r2SCAN predicts that MgZrFe4 (space group F-43m) has a magnetic moment per atom of 1.31 μB per atom.
PBEsol+SOC predicts that tetragonal TiCo₂Al₂ (space group I4/mmm) has a magnetic moment per atom of 0.51 μB per atom.